Simulation summary

Q: What does RPBE give for spinel HgCr2Se4?
A: The cell volume per atom is 23.9 Å^3/atom.

Q: What does r2SCAN+rVV10 give for EuIrGe3 in I4mm, tetragonal?
A: The cell volume per atom is 19.4 Å^3/atom.